First-principles data

formula, symmetry, case, theory, remark, result
rhombohedral Al2PAs, R-3m, -, PBEsol, -, mean electron mass 0.18 m_e
trigonal In2CoAu3Sn3, P3m1, -, r²SCAN, not the ground state, energy of formation -0.03 eV/atom
monoclinic Cs2Rb2TeSe, C2/c, Imm2 order, PBEsol, doubtful: it relaxed to a cell whose proportions differ from the given one's by over 8%, energy relative to the Imma order 0.001 meV/atom
monoclinic TlAlPAs, Cm, -, AM05, -, calculated smallest direct gap 0.195 eV